r2SCAN meta-GGA gives Zn on Si's site in 3C-SiC in F-43m (charge -2) a displacement of Zn from the lattice site of 0.00 Å.